SiC in P63mc, P on C's site at the C core of the basal 30° Shockley partial, 4H polytype, Burgers vector 1/3⟨1-100⟩, line along ⟨11-20⟩, glide plane (0001), core structure: glide set, with its core atoms paired along the line, one defect per 12.3 Å of line
functional: r2SCAN
P nearest-neighbour distance at the dislocation core (q = +1): 1.87 angstrom
Löwdin charge on P at the dislocation core in charge state +1: 0.27 e
separation between the most favourable binding site and the centre of the dislocation core in charge state +1: 0.5 angstrom
excess Voronoi volume, in the undecorated dislocation core, of the lowest-energy site for defect charge +1: -3.6 %